DFT results

compound, symmetry, theory, net magnetization [μB per atom]
Sr2Ca3N6, C2/m, DFT (r2SCAN), 0.08